Calculated properties

With PBEsol, we obtain for Na (Im-3m) (-1% (110) biaxial strain) (remark: doubtful) an average nearest-neighbor distance ⟨dNN⟩ of 3.577 Å, a minimum distance from Na to its nearest neighbors of 3.577 Å and a longest Na bond length in the first coordination shell of 3.628 Å. Calculations on BaGa2H2 (P-3m1) with PBEsol (remark: doubtful) yield an average nearest-neighbor distance ⟨dNN⟩ of 1.880 Å.